Calculated properties

Calculations on aqueous-phase [Hf(C₅H₇NO₄)(OH)₂(H₂O)₂] (distorted pentagonal bipyramidal, singlet, ligand bound by 1 amine N and 2 carboxyl O; ligand, in any protonation state: L-glutamate) with ωB97M-V/SMD//B3LYP-D4 with no outer waters yield a Wiberg bond order, Hf–carboxyl O (minimum) of 0.48, a largest Wiberg index of the Hf–O bonds to carboxyl donor atoms of 0.52, a Wiberg bond order of the Hf–N(amine) bond of 0.34, a WBI_min(Hf–OH) of 0.80, a largest Hf–O(hydroxo) Wiberg bond index of 0.85 and a minimum Hf–water Wiberg bond order of 0.30.